Simulation summary

ZrTiSi4 (F222) by PBE => DOS within ~0.4 eV of E$_F$ 0.347 states/eV per atom
HfTi3Si8 (C222), neutral Hf-on-Ti antisite (site 1 of 2), 24-atom cell by PBE => DOS within ~0.4 eV of E$_F$ 0.326 states/eV per atom
γ′-Co$_3$Ta by r2SCAN => DOS within ~0.4 eV of E$_F$ 0.829 states/eV per atom
GeSi$_2$C$_2$Sn (P3m1, #156), Ga$_{Ge}$, substituted fraction x = 1/4 by PBEsol => DOS within ~0.4 eV of E$_F$ 0.132 states/eV per atom